optB88-vdW//rev-vdW-DF2 predicts that Ti(N(CH3)2)Cl adsorbed on Si-terminated C49-TiSi2(021) (axes a < c < b) (remark: the same calculation in rev-vdW-DF2 missed its lab check) has a formation energy (against Ti(s), CH4(g), NH3(g), HCl(g) and H2(g)) of -1.87 eV.